C incorporated on the O sublattice next to Y incorporated on the Zr sublattice in ordered Hf0.5Zr0.5O2 (space group Pc, No. 7) (polar orthorhombic phase, Hf and Zr in alternate (001) planes, charge -1, on the O site with 2 Hf at 2.13 to 2.25 Å and 2 Zr at 2.13 to 2.26 Å) was studied in r2SCAN meta-GGA, where its q_Bader(O) for one atom 3.4 Å from the defect center equals -1.34 e, its q_Bader(O) for one atom 3.5 Å from the defect center equals -1.32 e and its q_Bader(Hf) for one atom 5.0 Å from the defect center equals 2.66 e.

Within HSE06 hybrid DFT, interstitial Ca in theta-alumina (in the lowest form on its migration path) (remark: not checked against measurements) is found to have a lowest principal elastic dipole moment at charge +2 and E_F = E_v (positive sign: defect expands the lattice) of 15.5 eV, a middle eigenvalue of the elastic dipole tensor, charge state +2, E_F at the valence band maximum (positive for lattice expansion) of 19.6 eV and a P_1 in the +2 charge state for E_F = E_v (elastic dipole principal values ordered P_1 ≥ P_2 ≥ P_3, positive for dilatation of the crystal) of 39.6 eV.

Within r2SCAN with half a core hole, an O atom (of a hydroxyl; neighbours Ga at 1.90 Å (which has 5 O), Zn at 2.02 Å (4 O); H at 0.973 Å; 0.97 Å from the defect) at interstitial H (charge +1; as a hydroxyl; nearest metals Ga at 2.4 Å, Ga at 2.4 Å, Zn at 2.5 Å, Zn at 2.6 Å and Zn at 2.9 Å) in amorphous Ga-Zn mixed oxide with a molar Ga-to-Zn ratio of 1:1 (1 eV broadening, energy scale calibrated to ZnO's measured peak) (remark: such values missed their lab check; a learned potential made the glass) is found to have an E_onset (O K-edge, σ = 0.25 Mb) of 533.91 eV, an E_centroid (O K-edge XAS, 528–548 eV) of 540.55 eV, a position of the 1st of 3 absorption peaks at the O K edge of 536.2 eV, an O K-edge XAS peak position (peak 2 of 3) of 539.9 eV and a position of the 3rd of 3 oxygen K-edge X-ray absorption peaks of 542.1 eV.

Within r2SCAN meta-GGA, an H atom (of a hydroxyl; nearest O at 0.979 and 1.93 Å; its O has In at 2.17 Å (which has 6 O), Ga at 2.28 Å (6 O), In at 2.35 Å (5 O)) at interstitial H (charge -1; as a hydroxyl; nearest metals In at 2.5 Å, In at 2.7 Å, In at 2.8 Å, Ga at 2.8 Å and Ga at 2.9 Å) in amorphous phase of In-Ga-Zn-O with 10:1:1 cation stoichiometry (remark: such values missed their lab check, which had only other elements; a learned potential made the glass; it may ionize in a larger cell; metals trap two of the electrons, and in HSE06 such forms are almost never as stable as charge +1) is found to have a ²H quadrupole coupling C_Q (eQV_zz/h) of 0.253 MHz and an asymmetry parameter of the nuclear quadrupole interaction of 0.04.

Within ωB97M-V/SMD//B3LYP-D4 with no outer waters, the aqueous conversion of [Y(C2H5O7P2)(H2O)6] (square antiprismatic, singlet, ligand bound by 2 phosphoryl O, protonated at alcohol O and phosphoryl O) to [Y(C2H5O7P2)(H2O)5] (dodecahedral, singlet, ligand bound by 3 phosphoryl O, protonated at alcohol O and phosphoryl O) (balanced by liquid water; ligand, in any protonation state: 1-hydroxyethane-1,1-diphosphonate) (remark: not checked against measurements) is found to have a standard free energy change ΔG° at 25 °C of -5.5 kJ/mol.

Within r2SCAN+rVV10, the tetragonal (P42/nmc) phase of HfO2 doped with La on 12.5% of cation sites, with 3.12% of the O sites vacant for charge compensation (clamped to the polar phase's (001) plane at +2% biaxial strain, in its own lowest orientation, one quasi-random Hf28La4O62 cell) (remark: this method missed its lab check; the polar phase is strongly distorted; the tetragonal cell is distorted, and is tetragonal only on average) is found to have a ΔE vs. polar Pca21 film of -11.9 meV per formula unit.

Within HSE06 on r2SCAN geometries, a Ga atom (bonded to 5 O; 1.99 Å from the defect) at an O vacancy with one H 3.9 Å away (charge -1; as H on metal; the missing O was bonded to 1 Ga and 3 Zn; the metals nearest to the vacant site are Ga at 1.6 Å, Zn at 1.6 Å, Ga at 2.0 Å, Ga at 3.2 Å and Ga at 3.3 Å) in amorphous phase of In-Ga-Zn-O with 1:3:2 cation stoichiometry (remark: such values missed their lab check; a learned potential made the glass; it may ionize in a larger cell; metals trap two of the electrons, and in HSE06 such forms are almost never as stable as charge +1) is found to have a NQCC C_Q for Ga-71 of -16.0 MHz.

Within RPBE//r2SCAN+rVV10, the reaction C(CH3)3* → H* + CH2C(CH3)2(g) (β-hydride elimination; the group's β H atom goes to the As atom that bore the alkyl) at two atoms of one trimer (As-C(CH3)3 and bare As) on otherwise clean GaAs(111)B-2×2 (1.66 nm² cell) (remark: not checked against measurements; other bonds change too; the initial surface has a lower form) is found to have a ΔE to the non-interacting products (reaction energy) of 0.42 eV and a ΔE_rxn (adsorbed products, before desorption) of 0.62 eV.

Within HSE06 (partly with r2SCAN force constants) + T-matrix and Boltzmann transport, Cr incorporated on the Sn sublattice in tetragonal rutile tin dioxide (neutral, 2 unpaired electrons, 1e20 defects/cm³, averaged over directions) (remark: the same calculation in r2SCAN missed its lab check; leaves out scattering by the defect's spin or reorientation) is found to have a κ_L at 200 K of 62.4 W m⁻¹ K⁻¹, a κ_L at 400 K of 29.6 W m⁻¹ K⁻¹ and a κ_L at 600 K of 19.4 W m⁻¹ K⁻¹.

the reaction SiH3CH3* → CH3* + SiH3* on Si-terminated NbSi2(10-12) precovered with 7.8 CH3 per nm² (1.53 nm² cell) was studied in r2SCAN+rVV10//rev-vdW-DF2 (remark: the same calculation in rev-vdW-DF2 missed its lab check on clean surfaces' barriers; the barrier may be far too high, as the path may not begin at the reactant's lowest pose; the surface itself rearranges; the layer rearranges into a higher form than its reference, and a lower one may exist; may include a further rebuilding of the surface; the clean surface was searched harder than the layer; only an estimate, as no saddle converged; it binds differently on the clean surface), where its coverage-induced shift of the transition-state energy from its clean-surface value, both relative to the gas phase equals 0.82 eV.

The band of the bend of OH bonded to Ga (mixed with the bend of OH bonded to two Zn; one mode per cell) at the reacting site before the step O-H* + O-SiH3* → (O)2SiH2* + H2 (earlier: SiH3(NiPr2) binds at O-H and loses NiPr2 as HNiPr2) on a-InGaZnO4 (6.9 OH/nm²) (1.2 nm² cell) was studied in DFT (PBEsol) (remark: not checked against measurements; one small patch, and a learned potential made the glass), where its IR intensity per cell with the field normal to the surface equals 6.2 km/mol.

Within r2SCAN meta-GGA, solute Ge atoms in niobium nitride (space group P-6m2, No. 187) (rich limits set by the pure elements or spontaneous vacancies, ignoring other compounds) (remark: this method missed its lab check) is found to have an activation energy for Nb-vacancy-mediated diffusion at equilibrium under Nb-rich conditions, referenced to the most stable site of 6.76 eV and an activation energy for Nb-vacancy-mediated diffusion at equilibrium under N-rich conditions, referenced to the most stable site of 3.09 eV.

Within RPBE on r2SCAN geometries, Mg migration by the vacancy mechanism in Ti2AlN (space group P63/mmc) (on Al's site, paired with a vacancy of Al) (remark: not checked against measurements) is found to have an E_b(solute–vacancy), with E_b > 0 for attraction of -0.03 eV.

Within rev-vdW-DF2, the reaction Rh(acac)(cod)* + H* → Rh(cod)* + Hacac* on Rh(100) (Hacac: acetylacetone (enol), acac: acetylacetonate, cod: 1,5-cyclooctadiene) (remark: this method puts whole depositions too far uphill) is found to have a ΔE of reaction with adsorbates at infinite separation of -0.32 eV.

Ge incorporated on the Ga sublattice next to interstitial F in wurtzite gallium nitride (space group P6_3mc, No. 186) (charge +1, spin 1/2, about C1 symmetry, nucleus: Ga with 4 N at 1.94 to 1.96 Å, 1.95 Å from the atom with the most spin) was studied in HSE06 hybrid DFT (remark: this charge is never the stable one; the isotropic part lacks core polarization), where its ⁶⁹Ga principal hyperfine coupling constant (smallest in magnitude) equals -69.4 MHz, its intermediate-magnitude principal value of the ⁶⁹Ga hyperfine tensor equals -70.9 MHz and its principal value of A(⁶⁹Ga) with the greatest magnitude equals -75.6 MHz.

An ordered monolayer of the amine C4H11N (R-NH2 → RNH2*, R = butyl) on bare CoSi2(111), ending in a Si-Co-Si trilayer (3.28 molecules per nm², 2 per cell) was studied in r2SCAN+rVV10 on rev-vdW-DF2 geometries (remark: not checked against measurements), where its bare-surface work function Φ_0 equals 5.34 eV.

Within r2SCAN meta-GGA, rock salt Al0.67Sc0.33N with Zn on 4.17% of the cation sites and Hf on 4.17% of the cation sites (stress-free, one quasi-random Al28Sc16Hf2Zn2N48 cell) (remark: the same calculation in HSE06 missed its lab check) is found to have a theoretical energy band gap (counting any defect levels) of 1.61 eV.

Within r2SCAN meta-GGA, Cd incorporated on the Mo sublattice in trimolybdenum silicide (space group Pm-3n, No. 223) (remark: not checked against measurements) is found to have a solution energy of Cd relative to bulk Cd and bulk Mo of 3.43 eV.

*CH3OH → *CH2OH + *H on Ru(0001) predosed with oxygen to 11.8 atoms nm⁻² (1.02 nm² cell) was studied in rev-vdW-DF2 (remark: not checked against measurements), where its ΔE of reaction with adsorbates at infinite separation equals 0.65 eV.

Within r2SCAN meta-GGA, interstitial Au in boron nitride (space group F-43m, No. 216) (remark: the guest may have taken a host atom's site; this charge state isn't settled) is found to have an Au–N nearest-neighbour bond length for charge +3 of 1.93 Å.

The metal atom (of those within 4 Å) whose 1s level changes most at an O vacancy (charge +2) in glassy Ga2O3 was studied in LAK ΔSCF on r2SCAN geometries (remark: not checked against measurements; a learned potential made the glass; without the cell's charged background, about 0.2 eV higher per unit of positive charge; some sites aren't minima in HSE06; some sites include a lasting rearrangement of the glass), where its average Ga 2p binding energy shift for 39 sites occupied by Ga, with respect to the Ga average in the defect-free film equals 0.45 eV, its lower end of the range of Ga 2p binding-energy shifts ΔE_b at 39 Ga sites (zero at the Ga mean of the film without defects) equals -0.80 eV, its Ga 2p core-level binding energy shift relative to the Ga average in the defect-free film (maximum over 39 sites where the atom is Ga) equals 1.25 eV, its Ga 2p core-level shift (CLS) averaged over the 24 sites with 4 O as bonded neighbours and referenced to the mean Ga binding energy in the defect-free film equals 0.55 eV and its Ga 2p core-level shift (CLS) averaged over the 14 sites with 5 O as bonded neighbours and referenced to the mean Ga binding energy in the defect-free film equals 0.38 eV.

gaseous AlCl3(PMe3) (name: trichloro(trimethylphosphine)aluminium) was studied in G0W0@ωB97X-D3(BJ)//ωB97X-D3(BJ) (remark: not checked against measurements), where its vertical ionization energy from occupied level 14 (counted from the HOMO, degenerate levels as one) equals 23.7 eV, its vertical ionization energy from occupied level 15 (counted from the HOMO, degenerate levels as one) equals 24.2 eV and its vertical ionization energy from occupied level 16 (counted from the HOMO, degenerate levels as one) equals 25.6 eV.

Within r2SCAN meta-GGA, an O atom (neighbours Ga at 1.87 Å (which has 4 O), Zn at 1.95 Å (4 O), In at 2.07 Å (4 O); 3.2 Å from the defect) at an O vacancy (charge +2; the missing O was bonded to 1 In and 2 Ga; nearest metals In at 1.9 Å, Ga at 2.2 Å, Ga at 2.7 Å, Ga at 3.4 Å and Ga at 3.5 Å) in amorphous phase of In-Ga-Zn-O with 3:2:1 cation stoichiometry (remark: not checked against measurements; a learned potential made the glass; includes a lasting rearrangement of the glass; without the cell's charged background, about 0.2 eV higher per unit of positive charge; with the core hole its sign may differ) is found to have an initial-state O 1s core-level shift (CLS) from the mean O binding energy in the defect-free film of 0.57 eV and an initial-state O 1s core-level binding energy shift relative to the same atom in the defect-free structure of 0.71 eV.

An O atom (bonded to 1 In and 2 Ga; 3.35 Å from the defect) at interstitial H (charge +1; as a hydroxyl; nearest metals Ga at 2.6 Å, In at 2.7 Å, In at 2.8 Å, In at 2.8 Å and Ga at 3.1 Å) in amorphous In-Ga oxide (In:Ga = 2:1) was studied in HSE06 on r2SCAN geometries (remark: such values missed their lab check; a learned potential made the glass), where its ¹⁷O C_Q equals 6.27 MHz.